Computed values

| Formula | Symmetry | Case | Method | Remark | Result |
|---|---|---|---|---|---|
| t-hafnia | - | nickel interstitial defect (Niᵢ) | G0W0@r2SCAN + r2SCAN relaxation energies | a lower state may be missing; less sure for a partly filled d or f shell; a charge may not be stable; the host's gap may be too narrow; not converged with the cell's size; not checked against measurements | transition level above valence band (+4/+3) 1.91 eV |
| ruthenium metal | P6₃/mmc, hexagonal | indium impurity atom on the (0001) facet, B ledge (close-packed, triangular-microfacet riser) in an alternating A/B step train on the (01-19) vicinal plane, not reconstructed, 10.5 Å mean terrace width, one In for each 8.1 Å of ledge, fcc-hollow indium adatom on the terrace | GGA-PBEsol | not checked against measurements; on a coarse k-mesh | energy above its best site as an adatom on the terrace 0.06 eV |
| gas-phase ion-pair formation e⁻ + MoMe(CO) → Mo(CO)⁺ + CH3⁻ + e⁻ | - | - | CCSD(T)//ωB97X-D3(BJ) | not checked against measurements | thermochemical threshold energy at 0 K 8.88 eV |
| pristine aluminum (111) substrate | - | C atom (in C2H5Zn; bonded to 2 H, C and Zn) of reacted ZnEt2 (split into C2H5Zn (on Al) and C2H5 (on Al)), surface coverage 0.91 nm⁻² | r2SCAN+rVV10 | other products may be lower | bond length C-H 1.09 Å; bond length C-C 1.53 Å; bond length C-Zn 1.96 Å; height above the adsorbate-free surface's top heavy atom 4.0 Å |